Calculated properties

DFT-r2SCAN predicts that Heusler Pd₂MnSb in Fm-3m, no. 225 has a theoretical density of 9.66 g/cm3, an energy relative to competing phases of 40 meV/atom, a cohesive energy (E_coh) of 3.93 eV per atom and a N(E_F) of 0.33 per eV per atom. DFT-r2SCAN gives the (011) surface of NaSr5Zn6O12 in Pmn21 a surface energy σ of 0.87 J/m2.